A neutral Fe vacancy in ZrFeCo4 in F-43m (24-atom cell) was studied in DFT-PBEsol, where its density of states within about 0.4 eV of the Fermi level equals 1.259 states/eV per atom, its spin polarisation near the Fermi level equals -56.02 %, its net spin moment of the cell equals 26.58 μB and its largest spin moment on one atom equals 2.862 μB.
Within DFT (LDA), MgCd3Te4 in Pm-3m is found to have a density of states within about 0.4 eV of the Fermi level of 0.417 states/eV per atom and an energy of mixing from CdTe and MgTe in the Fm-3m structure of 6.482 meV/atom.
Within DFT-HSE06, Sn_Se^0 in Sc4SnC2Se in #187 (32 atoms per supercell) is found to have a density of states within about 0.4 eV of the Fermi level of 0.223 states/eV per atom.
Within DFT-r2SCAN, Bi_Ag in phi-AgIn2 (1 out of 8) is found to have a density of states within about 0.4 eV of the Fermi level of 0.376 states/eV per atom.